Simulation summary

According to DFT-PBEsol, Ni (space group Fm-3m) (in tension along [211], other stresses relaxed) (remark: past the first instability in PBEsol) has a d(Ni–Ni) (most elongated Ni–Ni bond, tensile strain ε = 10%) of 2.623 Å, a d(Ni–Ni) (most elongated Ni–Ni bond, tensile strain ε = 12.5%) of 2.668 Å, a d(Ni–Ni) (most elongated Ni–Ni bond, tensile strain ε = 15%) of 2.714 Å, a d(Ni–Ni) (most elongated Ni–Ni bond, tensile strain ε = 17.5%) of 2.761 Å, a d(Ni–Ni) (most elongated Ni–Ni bond, tensile strain ε = 20%) of 2.807 Å and a d(Ni–Ni) (most elongated Ni–Ni bond, tensile strain ε = 22.5%) of 2.854 Å.